Compound	Space group	Functional	Result
La5Ge5Si2	C2/m	r2SCAN	C_abs/V of a small sphere in water (400–700 nm) 15 μm²/μm³; C_abs/V of a small sphere in water (700–1350 nm) 5.3 μm²/μm³
orthorhombic BaZnP14	Pnma	r²SCAN + SOC	VB spin splitting 0.00 meV; spin-splitting parameter α of the valence band 0.00 eV Å; spin-splitting energy ΔE (CB) 0.00 meV; CB spin-splitting coefficient α 0.00 eV Å
monoclinic K3La2PmTe6	C2/m	r²SCAN+rVV10	average volume per atom 38 Å³/atom
tetragonal BaSr4In	P4/mmm	r2SCAN	worst-axis ρ0λ 538 ×10⁻¹⁶ Ω m²
tetragonal Sr2Cu3AuGa4	P-4m2	r2SCAN	C_abs/V of a small sphere in water (400–700 nm) 30 μm²/μm³; C_abs/V of a small sphere in water (700–1350 nm) 3.9 μm²/μm³
Zr2Ti2SbAs	I4mm	r2SCAN	L* 76; colour parameter a* 0.00; colour coordinate b* 3; CIELAB chroma 3
triclinic C8H20BiCuI5N	P-1	HSE06	calculated Eg^dir 3.07 eV; calculated electronic band gap Eg with SOC included 2.09 eV; calculated direct band gap with SOC 2.17 eV
orthorhombic Mg2Ir2Ga	Immm	r2SCAN	electronic density of states at the Fermi level N(EF) 0.33 per eV per atom
Y2GeTaN5	Cmc21	r2SCAN	E(VB) − E(VB−1) 0.08 eV
LaRuZnGa2	P4/mmm	r2SCAN	gallium electric field gradient (Vzz) -17.3 ×10²¹ V/m²; (Vxx − Vyy)/Vzz at the Ga site 0.18; size of the Ga NMR quadrupolar coupling CQ 71.6 MHz; highest Ga NQR frequency 36.0 MHz
rhombohedral CaMgPd4Sn2	R-3m	r2SCAN	imaginary part of the interband dielectric function at 0.5 eV 26; imaginary part of the interband dielectric function at 0.75 eV 12; imaginary part of the interband dielectric function at 1 eV 9.5; imaginary part of the interband dielectric function at 1.25 eV 7.1; imaginary part of the interband dielectric function at 1.5 eV 8.5; imaginary part of the interband dielectric function at 2 eV 8.2
monoclinic BiVSe2	C2	r2SCAN	n(Se 4p) per atom summed over filled states 4.6; band center ε_4p − EF of occupied Se states -3.28 eV
trigonal Na2TiF6	P321	r2SCAN	elastic modulus c11 57.1 GPa; elastic modulus c12 26.2 GPa; elastic modulus c13 28.1 GPa; elastic modulus c33 40.3 GPa; elastic modulus c44 16.7 GPa; elastic modulus c14 0.4 GPa
rhombohedral Ni2FePaO6	R3	r²SCAN+U	shortest Fe–O distance 1.99 angstrom; shortest Ni–O distance 2.02 angstrom; shortest Pa–O distance 2.15 angstrom
CaPtSi	P21/c	r2SCAN	L* 76; colour parameter a* 3; colour coordinate b* 2; CIELAB chroma 3
tetragonal CsRb2Ag2Cl7	I4/mmm	r²SCAN+rVV10	C_abs/V of a small sphere in water (400–700 nm) 8.4 μm²/μm³; C_abs/V of a small sphere in water (700–1350 nm) 38 μm²/μm³